formula  symmetry  theory  remark  result
scandium iron carbide (ScFeC2)  P4/nmm  r2SCAN  -  maximum phonon frequency 1294 1/cm; average phonon frequency 406 1/cm; Debye temperature from the mean lattice vibrational frequency 780 K; width of the largest phonon bandgap 613 1/cm; energy of zero-point lattice vibrations 75.6 meV atom⁻¹; heat capacity per unit mass at constant volume and 298 K 0.592 J g⁻¹ K⁻¹
magnesium aluminum selenide (Mg2Al2Se5)  P-3m1  r2SCAN+rVV10  -  maximum phonon frequency 480 1/cm; average phonon frequency 196 1/cm; Debye temperature from the mean lattice vibrational frequency 376 K; width of the largest phonon bandgap 50 1/cm; energy of zero-point lattice vibrations 36.5 meV atom⁻¹; heat capacity per unit mass at constant volume and 298 K 0.413 J g⁻¹ K⁻¹
Sr3SeO6  P2_1/c  r2SCAN  -  maximum phonon frequency 715 1/cm; average phonon frequency 325 1/cm; Debye temperature from the mean lattice vibrational frequency 624 K; width of the largest phonon bandgap 88 1/cm; energy of zero-point lattice vibrations 60.5 meV atom⁻¹; heat capacity per unit mass at constant volume and 298 K 0.450 J g⁻¹ K⁻¹
Sr-Au-Bi compound Sr2AuBi  Fm-3m  r2SCAN+rVV10  -  maximum phonon frequency 151 1/cm; frequency of the highest longitudinal optical (LO) mode at the Γ point 123 1/cm; average phonon frequency 76 1/cm; Debye temperature from the mean lattice vibrational frequency 145 K; width of the largest phonon bandgap 0 1/cm; energy of zero-point lattice vibrations 14.0 meV atom⁻¹
CdBaPF  P4/nmm  r2SCAN  -  maximum phonon frequency 338 1/cm; frequency of the highest longitudinal optical (LO) mode at the Γ point 338 1/cm; average phonon frequency 159 1/cm; Debye temperature from the mean lattice vibrational frequency 304 K; width of the largest phonon bandgap 33 1/cm; energy of zero-point lattice vibrations 29.5 meV atom⁻¹
nickel vanadium sulfide (NiV4S8)  C2/m  r2SCAN  has imaginary modes; may be too low, without LO-TO splitting  maximum phonon frequency 436 1/cm
C3H5Cl3MnN2  C2/c  r2SCAN+rVV10  -  maximum phonon frequency 3281 1/cm; average phonon frequency 925 1/cm; Debye temperature from the mean lattice vibrational frequency 1775 K; width of the largest phonon bandgap 1487 1/cm; energy of zero-point lattice vibrations 172.1 meV atom⁻¹; heat capacity per unit mass at constant volume and 298 K 0.761 J g⁻¹ K⁻¹
strontium gold sulfide (SrAu2S2)  I4_1/amd  r2SCAN+rVV10  -  maximum phonon frequency 372 1/cm; frequency of the highest longitudinal optical (LO) mode at the Γ point 372 1/cm; average phonon frequency 153 1/cm; Debye temperature from the mean lattice vibrational frequency 294 K; width of the largest phonon bandgap 74 1/cm; energy of zero-point lattice vibrations 28.5 meV atom⁻¹
Rh2MnTe2Se2  C2/m  r2SCAN  may be too low, without LO-TO splitting  maximum phonon frequency 220 1/cm
scandium telluride (Sc5Te3)  P6_3/mcm  r2SCAN  -  maximum phonon frequency 287 1/cm; average phonon frequency 156 1/cm; Debye temperature from the mean lattice vibrational frequency 299 K; width of the largest phonon bandgap 0 1/cm; energy of zero-point lattice vibrations 29.0 meV atom⁻¹; heat capacity per unit mass at constant volume and 298 K 0.312 J g⁻¹ K⁻¹
GaBaAsO  P6_3mc  r2SCAN  -  maximum phonon frequency 637 1/cm; average phonon frequency 201 1/cm; Debye temperature from the mean lattice vibrational frequency 385 K; width of the largest phonon bandgap 170 1/cm; energy of zero-point lattice vibrations 37.3 meV atom⁻¹; heat capacity per unit mass at constant volume and 298 K 0.303 J g⁻¹ K⁻¹
PtSeS  P21/m  r2SCAN+rVV10  -  maximum phonon frequency 336 1/cm; frequency of the highest longitudinal optical (LO) mode at the Γ point 330 1/cm; average phonon frequency 208 1/cm; Debye temperature from the mean lattice vibrational frequency 399 K; width of the largest phonon bandgap 50 1/cm; energy of zero-point lattice vibrations 38.7 meV atom⁻¹
barium indate  C2/m  r2SCAN  -  maximum phonon frequency 633 1/cm; frequency of the highest longitudinal optical (LO) mode at the Γ point 633 1/cm; average phonon frequency 254 1/cm; Debye temperature from the mean lattice vibrational frequency 487 K; width of the largest phonon bandgap 0 1/cm; energy of zero-point lattice vibrations 47.2 meV atom⁻¹
barium iron niobate  P6_3/mmc  r2SCAN+U  -  maximum phonon frequency 808 1/cm; average phonon frequency 297 1/cm; Debye temperature from the mean lattice vibrational frequency 569 K; width of the largest phonon bandgap 43 1/cm; energy of zero-point lattice vibrations 55.2 meV atom⁻¹; heat capacity per unit mass at constant volume and 298 K 0.395 J g⁻¹ K⁻¹
1T-hafnium ditelluride  -  r2SCAN+rVV10  may be too low, without LO-TO splitting  maximum phonon frequency 189 1/cm
TlErP2Se6  P21  r2SCAN+rVV10  -  maximum phonon frequency 509 1/cm; frequency of the highest longitudinal optical (LO) mode at the Γ point 509 1/cm; average phonon frequency 172 1/cm; Debye temperature from the mean lattice vibrational frequency 329 K; width of the largest phonon bandgap 127 1/cm; energy of zero-point lattice vibrations 31.9 meV atom⁻¹
magnesium iron germanide (MgFe6Ge6)  P6/mmm  r2SCAN  -  maximum phonon frequency 316 1/cm; average phonon frequency 189 1/cm; Debye temperature from the mean lattice vibrational frequency 363 K; width of the largest phonon bandgap 0 1/cm; energy of zero-point lattice vibrations 35.2 meV atom⁻¹; heat capacity per unit mass at constant volume and 298 K 0.378 J g⁻¹ K⁻¹
lanthanum magnesium vanadium oxide (La2MgVO6)  P2_1/c  r2SCAN+U  -  maximum phonon frequency 724 1/cm; average phonon frequency 331 1/cm; Debye temperature from the mean lattice vibrational frequency 634 K; width of the largest phonon bandgap 11 1/cm; energy of zero-point lattice vibrations 61.5 meV atom⁻¹; heat capacity per unit mass at constant volume and 298 K 0.440 J g⁻¹ K⁻¹
orthorhombic triiron boride  -  r2SCAN  -  maximum phonon frequency 621 1/cm; average phonon frequency 299 1/cm; Debye temperature from the mean lattice vibrational frequency 573 K; width of the largest phonon bandgap 112 1/cm; energy of zero-point lattice vibrations 55.6 meV atom⁻¹; heat capacity per unit mass at constant volume and 298 K 0.463 J g⁻¹ K⁻¹
gallium antimonate  P2_1/c  r2SCAN  -  maximum phonon frequency 806 1/cm; average phonon frequency 406 1/cm; Debye temperature from the mean lattice vibrational frequency 779 K; width of the largest phonon bandgap 0 1/cm; energy of zero-point lattice vibrations 75.5 meV atom⁻¹; heat capacity per unit mass at constant volume and 298 K 0.421 J g⁻¹ K⁻¹
strontium iron fluoride (SrFeF5)  C2/c  r2SCAN+U  -  maximum phonon frequency 654 1/cm; frequency of the highest longitudinal optical (LO) mode at the Γ point 654 1/cm; average phonon frequency 251 1/cm; Debye temperature from the mean lattice vibrational frequency 482 K; width of the largest phonon bandgap 0 1/cm; energy of zero-point lattice vibrations 46.7 meV atom⁻¹
magnesium mercury zinc sulfide (Mg2HgZnS4)  I-42m  r2SCAN  -  maximum phonon frequency 399 1/cm; frequency of the highest longitudinal optical (LO) mode at the Γ point 398 1/cm; average phonon frequency 214 1/cm; Debye temperature from the mean lattice vibrational frequency 411 K; width of the largest phonon bandgap 18 1/cm; energy of zero-point lattice vibrations 39.8 meV atom⁻¹
niobium sulfide (Nb14S5)  Pnma  r2SCAN  -  maximum phonon frequency 410 1/cm; average phonon frequency 212 1/cm; Debye temperature from the mean lattice vibrational frequency 407 K; width of the largest phonon bandgap 0 1/cm; energy of zero-point lattice vibrations 39.4 meV atom⁻¹; heat capacity per unit mass at constant volume and 298 K 0.294 J g⁻¹ K⁻¹
strontium peroxide  C2/c  r2SCAN  -  maximum phonon frequency 887 1/cm; average phonon frequency 288 1/cm; Debye temperature from the mean lattice vibrational frequency 553 K; width of the largest phonon bandgap 456 1/cm; energy of zero-point lattice vibrations 53.6 meV atom⁻¹; heat capacity per unit mass at constant volume and 298 K 0.522 J g⁻¹ K⁻¹